First-principles data

ordered In0.5Ga0.5Bi (P4/mmm, #123), +4.5% biaxial strain in the (001) plane, other dimensions held by MS2 => density of states N(E) averaged over approximately E_F ± 0.2 eV 0.589 states/eV per atom, mean Fermi speed 8.540 10⁵ m/s
ZrTiGeSi3 (C2, #5), -3% biaxial strain in the (001) plane by PW91 => density of states N(E) averaged over approximately E_F ± 0.2 eV 0.365 states/eV per atom
CoIr2Si6 (P-3m1, #164) by GGA-PBEsol => density of states N(E) averaged over approximately E_F ± 0.2 eV 0.323 states/eV per atom
MoReS4 (P-6m2) by r²SCAN+rVV10 => density of states N(E) averaged over approximately E_F ± 0.2 eV 0.552 states/eV per atom
NiCu (P-6m2, #187), -3% biaxial strain in the (0001) plane by r²SCAN (remark: doubtful) => density of states N(E) averaged over approximately E_F ± 0.2 eV 1.090 states/eV per atom
SbNbF8 (C2/m, #12) by GGA-PBE => density of states N(E) averaged over approximately E_F ± 0.2 eV 0.259 states/eV per atom
TiZr2TaSi4 (Pmm2, #25) by TPSS => density of states N(E) averaged over approximately E_F ± 0.2 eV 0.427 states/eV per atom
TiSnSe4 (P2/m), -1% biaxial strain in the (100) plane by optB88-vdW => density of states N(E) averaged over approximately E_F ± 0.2 eV 0.302 states/eV per atom
Pt3PdGeSi3 (Pm, #6) by GGA-PBE => density of states N(E) averaged over approximately E_F ± 0.2 eV 0.237 states/eV per atom
PtPd2NiSi4 (Pm) by LDA (remark: doubtful: the k-mesh, or the interpolation on it, may be too coarse) => density of states N(E) averaged over approximately E_F ± 0.2 eV 0.282 states/eV per atom
Fe2CoNi (Pmmm, #47) by GGA-PBEsol => density of states N(E) averaged over approximately E_F ± 0.2 eV 1.080 states/eV per atom, mean Fermi speed 2.807 10⁵ m/s, spin polarization around the Fermi energy -35.94 %, largest local magnetic moment (spin contribution) 2.450 μB
NiSbTe4 (P2/m, #10), +1.6% biaxial strain in the (010) plane by GGA-PBEsol => density of states N(E) averaged over approximately E_F ± 0.2 eV 0.595 states/eV per atom
HgSnSe2 (R-3m, #166) by GGA-PBE => density of states N(E) averaged over approximately E_F ± 0.2 eV 0.404 states/eV per atom, mean Fermi speed 6.446 10⁵ m/s
Co2Ni3Cu3 (P4mm, #99), +2% biaxial strain in the (110) plane by SCAN => density of states N(E) averaged over approximately E_F ± 0.2 eV 0.706 states/eV per atom, spin polarization around the Fermi energy -59.59 %, largest local magnetic moment (spin contribution) 1.890 μB
TiVO4, isolated sheet, -0.8% biaxial strain in its plane by GGA-PBE => density of states N(E) averaged over approximately E_F ± 0.2 eV 0.558 states/eV per atom, spin polarization around the Fermi energy 99.89 %, largest local magnetic moment (spin contribution) 0.911 μB
SrScSn2Si2 (Amm2, #38) by GGA-PBEsol => density of states N(E) averaged over approximately E_F ± 0.2 eV 0.433 states/eV per atom
HfTaCN (P4/mmm, #123) by PW91 => density of states N(E) averaged over approximately E_F ± 0.2 eV 0.328 states/eV per atom, mean Fermi speed 8.786 10⁵ m/s
MoVS4 (P-6m2) by GGA-PBE => density of states N(E) averaged over approximately E_F ± 0.2 eV 0.316 states/eV per atom, spin polarization around the Fermi energy -36.53 %, largest local magnetic moment (spin contribution) 0.648 μB
Zintl phase NaIn by PBE+D3(BJ) => density of states N(E) averaged over approximately E_F ± 0.2 eV 0.227 states/eV per atom, mean Fermi speed 7.412 10⁵ m/s
MoCoNiSi6 (I4mm), at 6 GPa by revTPSS => density of states N(E) averaged over approximately E_F ± 0.2 eV 0.280 states/eV per atom
TaTiSiGe (Pmm2, #25) by GGA-PBE => density of states N(E) averaged over approximately E_F ± 0.2 eV 0.490 states/eV per atom
MoReSe4 (P-6m2, #187) by LDA (remark: doubtful) => density of states N(E) averaged over approximately E_F ± 0.2 eV 0.517 states/eV per atom, largest local magnetic moment (spin contribution) 0.000 μB
AuIn2 (Fm-3m, #225), -0.5% biaxial strain in the (001) plane by rSCAN => density of states N(E) averaged over approximately E_F ± 0.2 eV 0.325 states/eV per atom, mean Fermi speed 12.11 10⁵ m/s
In2SbF (P-6m2, #187), at 1 GPa by LDA (remark: doubtful) => density of states N(E) averaged over approximately E_F ± 0.2 eV 0.411 states/eV per atom
PtNi3GeSi3 (Pm, #6), +0.8% biaxial strain in the (001) plane by rVV10 => density of states N(E) averaged over approximately E_F ± 0.2 eV 0.343 states/eV per atom, strain energy E_s 1.179 meV per atom, ⟨σ_∥⟩ (tension positive) 1.763 GPa
L12 Pt3Ag (Pm-3m, #221), +1% biaxial strain in the (110) plane by GGA-PBEsol => density of states N(E) averaged over approximately E_F ± 0.2 eV 0.891 states/eV per atom, strain energy E_s 3.406 meV per atom, ⟨σ_∥⟩ (tension positive) 3.545 GPa
TiTaNbSi6 (P2, #3) by r²SCAN => density of states N(E) averaged over approximately E_F ± 0.2 eV 0.239 states/eV per atom
CsCl-type LaIn (Pm-3m, #221) by LDA => density of states N(E) averaged over approximately E_F ± 0.2 eV 0.634 states/eV per atom, mean Fermi speed 3.141 10⁵ m/s, modulus of rigidity (Hill average) 21.63 GPa, VRH-averaged elastic modulus E 57.85 GPa, elastic stiffness c11 69.59 GPa, elastic stiffness c12 53.92 GPa
TiNbCAl (R3m, #160) by MS2 => density of states N(E) averaged over approximately E_F ± 0.2 eV 0.286 states/eV per atom, mean Fermi speed 3.441 10⁵ m/s
PtNiGeSi (P4mm), +4.5% biaxial strain in the (010) plane by r²SCAN+rVV10 => density of states N(E) averaged over approximately E_F ± 0.2 eV 0.294 states/eV per atom
TiPdSi2 (P4/mmm, #123), on the lattice of TiNiSi2 by GGA-PBEsol => density of states N(E) averaged over approximately E_F ± 0.2 eV 0.460 states/eV per atom, mean Fermi speed 4.458 10⁵ m/s
Ta2N (I41/amd) by GGA-PBE => density of states N(E) averaged over approximately E_F ± 0.2 eV 0.391 states/eV per atom